DFT results

| crystal | space group | theory | elongation of the equilibrium shape | flatness of the equilibrium shape | share of the equilibrium shape on its main form of face [%] | mean surface energy of the equilibrium shape [J/m²] | formation energy of a 5 nm particle [eV per atom] | sphericity of the equilibrium shape |
|---|---|---|---|---|---|---|---|---|
| PbBiO5P | P-1 | r²SCAN | 1.127 | 1.66 | 28 | 0.39 | -1.875 | 0.85 |